DFT results

[DFT (r2SCAN)] ordered Ge0.1Si0.9 (Cm), P = 3 GPa (remark: doubtful): average electron effective mass = 0.27 m0
[DFT (LDA)] CuSbCl4 (P2/m): average electron effective mass = 0.64 m0